Simulation summary

According to r2SCAN, a Sc<sub>2</sub>AsSe(11-20) slab [R-3m] (3.8 Å thick layer) has an average nearest-neighbor distance ⟨d<sub>NN</sub>⟩ of 2.577 Å, a height difference between the highest and lowest nuclei in the film of 2.356 Å and a minimum interatomic distance of 2.571 Å.

At the r2SCAN level, Ag substituting for Mg (4-fold site) in Mg9Si5 [P63/m] (1 in 18) shows a substitutional energy of 0.5 eV.

At the PET-OMat-S (machine-learned potential) level, an Au dopant on an Al site in β1-AlCu<sub>3</sub> (sublattice concentration 1/8) shows a substitutional energy of 0.9 eV.

At the PBEsol level, cubic antiperovskite Na<sub>3</sub>TeH shows a Voigt–Reuss–Hill shear modulus of 19.00 GPa, an E<sub>Hill</sub> of 45.63 GPa, a c<sub>11</sub> of 49.26 GPa, a c<sub>12</sub> of 13.48 GPa, a c<sub>44</sub> of 19.79 GPa and an isotropic Poisson ratio (VRH) of 0.201.

At the PBEsol level, a NiWSi(001) slab [Pnma] (3.5 Å thick layer) shows a work function of 4.3 eV.

At the MS1 level, an ordered Mg<sub>0.5</sub>Zn<sub>0.5</sub>Se<sub>0.75</sub>Te<sub>0.25</sub>(010) slab [Cm] (4.2 Å thick layer) shows an IP of 6.1 eV.

At the PBEsol level, BiPd<sub>8</sub>Pt<sub>2</sub> [C2/m] shows a lowest zone-center optical phonon frequency (negative if imaginary) of 81.94 cm-1.

At the HSE06 level, a (100) thin film of RhTiSi (around 12 angstroms thick, outermost titanium swapped out for hafnium) shows a work function of 3.0 eV.

At the PBEsol level, an AlPd<sub>2</sub>Sr(010) slab [Pmmn] (10.3 Å thick layer) shows a work function of 3.9 eV.

According to r²SCAN+D3(BJ), a neutral Ga vacancy (site 4 of 7) in Ga7AlTeSe7 [P3m1] (48-atom cell, from the pure elements) has a formation energy E<sub>f</sub> of 3.0 eV.

According to LDA, a sheet of Cu2MoCl6 [R-3] (1 layer) (remark: doubtful: it includes the strain energy of another functional's geometry) has a formation energy per atom of -0.8 eV/atom.

According to PBEsol, a Fe<sub>4</sub>ZrSi<sub>2</sub>(100) slab [P4<sub>2</sub>/mnm] (10.3 Å thick layer) has a magnetic moment of 0.6 μ_B/atom.